compound, symmetry, method, computed band gap [eV], experimental value
tetragonal HfZrF₈, P4̄, DFT-HSE06, 7.53, -
SrI2, Fm-3m, DFT-HSE06, 4.01, -
Ba3PbO4, R3m, DFT-HSE06, 2.81, -
trigonal LaPaN₂Se, P3m1, DFT-HSE06, 2.81, -
Si3AsP2Cl3, P31m, DFT-HSE06, 2.98, -
tetragonal Na₂ZnSiTe₄, I4̄, DFT-HSE06, 2.27, -
tetragonal TlSbS₂ (thallium antimony sulfide), P4₁22, DFT-HSE06, 1.36, TlSbS2 (P-1): band gap 1.67 eV (direct)
zinc blende ZnSe, F4̄3m, DD-r2SCANH with spin-orbit coupling, 2.59, band gap 2.6 eV (cubic)
tetragonal CuGaGe₂P₄, I4̄2m, DFT-HSE06, 0.70, -
orthorhombic Na₂CdSiO₄, Pmn2₁, DFT-HSE06, 4.00, -
trigonal PbAlIO₆, P312, DFT-HSE06, 3.35, -
orthorhombic LiSn, Pmma, DFT-r2SCAN, 0.00, "LiSn (phase not stated): band gap 0 eV (metallic, no gap)"